Calculations on the reaction 1/2 O2(g) → O(surface) on initially bare Ir(100), after adsorbing 3.4 O per nm² (1.18 nm² cell) with rev-vdW-DF2//r2SCAN+rVV10 (remark: r2SCAN+rVV10 missed its lab check) yield a mean reaction energy (from zero up to this coverage) of -2.11 eV and a mean reaction energy (from 0.9 per nm² up to this coverage) of -2.13 eV.
With RPBE//r2SCAN+rVV10, we obtain for the reaction 1/2 O2(g) → O(surface) on TaN(100) slab (cubic polymorph), initially bare, with O surface coverage of 15.6 atoms per square nanometre (lateral cell area of 0.77 nm²) (remark: not checked against measurements; a rebuilt layer, which a real surface needn't reach; r2SCAN+rVV10's magnetism here may be an artefact; the slab may be too thin; the starting surface has a lower form) a mean reaction energy (from zero up to this coverage) of -3.66 eV and a mean reaction energy (from 10.4 per nm² up to this coverage) of -3.02 eV.